Relaxed structures from a DFT study of CO adsorbed on Si-terminated MnP-type RhSi(011) (axes b < a < c) precovered with 15.2 Si per nm²

They can include metastable forms and reference structures, such as a clean host or a free molecule. Learned potentials proposed many of the starting structures, and made any amorphous part.

A slab (CORh48Si72), relaxed in rev-vdW-DF2 with the first 48 atoms held:
122
Lattice="13.2151 0 0 -5.5688 11.9845 0 0 0 25" pbc="T T F"
Si 12.645 1.027 6
Si 5.431 1.414 6
Si 7.949 4.023 6
Si 0.735 4.41 6
Si 3.253 7.019 6
Si 9.255 7.406 6
Si -1.443 10.016 6
Si 4.559 10.403 6
Rh 10.353 0.718 6.726
Rh 1.421 2.201 6.726
Rh 5.657 3.714 6.726
Rh 9.94 5.197 6.726
Rh 0.961 6.71 6.726
Rh 5.244 8.194 6.726
Rh -3.735 9.707 6.726
Rh 0.548 11.19 6.726
Rh 3.475 0.243 6.992
Rh 7.711 1.756 6.992
Rh -1.221 3.239 6.992
Rh 3.015 4.752 6.992
Rh 7.298 6.235 6.992
Rh -1.681 7.748 6.992
Rh 2.602 9.231 6.992
Rh 6.838 10.744 6.992
Si 3.701 2.543 7.718
Si 9.702 2.93 7.718
Si -0.995 5.539 7.718
Si 5.006 5.926 7.718
Si 7.524 8.535 7.718
Si 0.31 8.922 7.718
Si 2.828 11.531 7.718
Si -4.386 11.918 7.718
Si 0.161 2.173 8.795
Si 6.162 2.559 8.795
Si 8.68 5.169 8.795
Si 1.466 5.556 8.795
Si 3.984 8.165 8.795
Si -3.23 8.552 8.795
Si -0.712 11.161 8.795
Si 5.289 11.548 8.795
Rh 6.848 0.35 9.521
Rh 11.084 1.863 9.521
Rh 2.152 3.346 9.521
Rh 6.388 4.859 9.521
Rh -2.544 6.343 9.521
Rh 1.692 7.856 9.521
Rh 5.975 9.339 9.521
Rh -3.004 10.852 9.521
Rh 4.222 1.397 9.838
Rh 8.454 2.942 9.78
Rh -0.475 4.393 9.77
Rh 3.754 5.92 9.758
Rh 8.046 7.399 9.791
Rh -0.949 8.918 9.792
Rh 3.361 10.394 9.803
Rh 7.584 11.922 9.785
Si 9.105 0.74 10.454
Si 1.954 1.059 10.527
Si 4.433 3.711 10.488
Si 10.457 4.077 10.487
Si -0.285 6.695 10.481
Si 5.75 7.07 10.5
Si 8.236 9.721 10.461
Si 1.063 10.075 10.476
Si 5.611 0.372 11.634
Si 11.649 0.752 11.589
Si 0.949 3.35 11.57
Si 6.927 3.767 11.623
Si 9.41 6.333 11.589
Si 2.255 6.768 11.572
Si 4.752 9.33 11.646
Si -2.48 9.791 11.639
Rh 7.603 1.553 12.284
Rh -1.351 3.092 12.315
Rh 2.928 4.563 12.268
Rh 7.104 6.065 12.349
Rh -1.803 7.5 12.327
Rh 6.769 10.519 12.311
Rh 8.79 8.514 12.438
Rh 2.428 9.083 12.351
Rh 0.283 5.547 12.542
Rh -0.244 10.017 12.508
Rh 4.081 11.517 12.457
Rh 3.316 0.1 12.582
Rh 0.661 1.107 12.579
Rh 4.96 2.584 12.594
Rh 9.19 4.063 12.557
Rh 4.466 7.099 12.561
Si 0.516 7.827 13.129
Si 9.993 1.797 13.269
Si 2.667 2.367 13.348
Si 5.189 4.91 13.322
Si -2.081 5.324 13.251
Si 6.516 8.269 13.323
Si -4.255 10.844 13.328
Si 1.826 11.289 13.27
Si -0.733 1.934 14.418
Si 6.645 1.734 14.524
Si 1.878 4.6 14.476
Si -0.725 11.199 14.569
Si -0.46 4.226 14.706
Si 2.352 8.514 14.734
Si 7.093 6.168 14.781
Si 3.45 6.342 14.77
Si -2.039 7.588 14.778
Si 6.616 10.402 14.775
Si 9.074 4.936 14.903
Si -4.059 8.733 14.891
Si 4.482 11.348 14.892
Si 2.759 0.341 14.995
C 1.044 11.873 14.956
Si 8.68 2.704 15.115
Si 4.826 3.046 15.165
Si -0.197 8.953 15.174
Si 10.588 1.448 15.815
Si 2.595 2.607 15.864
Si 5.241 5.222 15.928
Si -2.095 5.52 15.917
Si 7.018 8.275 15.897
Si -4.457 10.831 15.888
O 1.571 11.437 16.205
Si 2.856 10.326 16.391

A slab (CORh48Si72), relaxed in rev-vdW-DF2 with the first 48 atoms held:
122
Lattice="13.2151 0 0 -5.5688 11.9845 0 0 0 25" pbc="T T F"
Si 12.645 1.027 6
Si 5.431 1.414 6
Si 7.949 4.023 6
Si 0.735 4.41 6
Si 3.253 7.019 6
Si 9.255 7.406 6
Si -1.443 10.016 6
Si 4.559 10.403 6
Rh 10.353 0.718 6.726
Rh 1.421 2.201 6.726
Rh 5.657 3.714 6.726
Rh 9.94 5.197 6.726
Rh 0.961 6.71 6.726
Rh 5.244 8.194 6.726
Rh -3.735 9.707 6.726
Rh 0.548 11.19 6.726
Rh 3.475 0.243 6.992
Rh 7.711 1.756 6.992
Rh -1.221 3.239 6.992
Rh 3.015 4.752 6.992
Rh 7.298 6.235 6.992
Rh -1.681 7.748 6.992
Rh 2.602 9.231 6.992
Rh 6.838 10.744 6.992
Si 3.701 2.543 7.718
Si 9.702 2.93 7.718
Si -0.995 5.539 7.718
Si 5.006 5.926 7.718
Si 7.524 8.535 7.718
Si 0.31 8.922 7.718
Si 2.828 11.531 7.718
Si -4.386 11.918 7.718
Si 0.161 2.173 8.795
Si 6.162 2.559 8.795
Si 8.68 5.169 8.795
Si 1.466 5.556 8.795
Si 3.984 8.165 8.795
Si -3.23 8.552 8.795
Si -0.712 11.161 8.795
Si 5.289 11.548 8.795
Rh 6.848 0.35 9.521
Rh 11.084 1.863 9.521
Rh 2.152 3.346 9.521
Rh 6.388 4.859 9.521
Rh -2.544 6.343 9.521
Rh 1.692 7.856 9.521
Rh 5.975 9.339 9.521
Rh -3.004 10.852 9.521
Rh 4.23 1.402 9.841
Rh 8.441 2.918 9.813
Rh -0.473 4.399 9.778
Rh 3.756 5.909 9.767
Rh 8.047 7.398 9.792
Rh -0.95 8.911 9.801
Rh 3.368 10.415 9.754
Rh 7.587 11.921 9.788
Si 1.037 10.107 10.447
Si 9.083 0.733 10.494
Si 1.947 1.069 10.522
Si 4.436 3.708 10.496
Si 10.46 4.074 10.479
Si -0.289 6.698 10.526
Si 5.749 7.063 10.503
Si 8.249 9.719 10.454
Si 2.22 6.714 11.539
Si 5.663 0.389 11.645
Si 11.66 0.758 11.579
Si 0.946 3.381 11.576
Si 6.932 3.721 11.635
Si 9.431 6.342 11.598
Si 4.786 9.341 11.602
Si -2.445 9.788 11.648
Rh 2.456 9.034 12.07
Rh -1.347 3.098 12.326
Rh 2.948 4.588 12.312
Rh 7.102 6.052 12.341
Rh 6.787 10.521 12.303
Rh -1.759 7.532 12.391
Rh 8.798 8.508 12.433
Rh 3.308 0.088 12.537
Rh 9.188 4.051 12.536
Rh 4.116 11.501 12.457
Rh 0.668 1.112 12.6
Rh 7.64 1.543 12.57
Rh 4.947 2.575 12.611
Rh 0.294 5.567 12.604
Rh 4.477 7.13 12.598
Rh -0.166 10.06 12.571
Si -2.095 5.334 13.248
Si 10.028 1.786 13.292
Si 2.65 2.387 13.334
Si 5.228 4.888 13.334
Si 0.625 7.862 13.322
Si 6.54 8.261 13.322
Si -4.254 10.814 13.309
Si 1.91 11.101 13.35
Si 2.871 8.243 14.273
Si -0.789 1.913 14.443
Si 6.25 1.368 14.536
Si 1.79 4.537 14.489
Si -0.852 11.466 14.498
Si -0.535 4.209 14.726
Si 3.507 6.069 14.813
Si 7.093 6.123 14.775
Si -2.089 7.627 14.834
Si 6.629 10.379 14.763
Si 2.546 0.4 14.938
Si 8.985 4.772 14.885
Si 9.09 8.702 14.902
Si 4.562 11.413 14.903
Si 8.397 2.495 14.965
Si -0.356 9.214 15.127
Si 4.755 2.986 15.183
Si 2.586 10.252 15.472
Si 10.465 1.531 15.844
Si 2.509 2.618 15.872
Si -2.196 5.486 15.89
Si 6.954 8.23 15.895
Si -4.496 10.79 15.909
Si 5.32 5.11 15.988
C 1.05 9.594 16.562
O 0.908 9.316 17.717
